compound & system & functional & ⟨Cr–O⟩ [Å] & smallest intermolecular O–H separation [Å] & min. intermol. H-H dist. [Å] & smallest intermolecular C–H separation [Å] & smallest intermolecular Cr–C separation [Å] \\
\hline
solid Cr(C5H7O3)3 (C5H7O3 has SMILES COC(=O)C=C(C)[O-]) & hypothetical molecular crystal built by substitution into the Al analogue's structure, P$\bar{1}$, 2 f.u. per primitive cell & rev-vdW-DF2 & 1.962 & 2.36 & 2.22 & 2.86 & 4.38 \\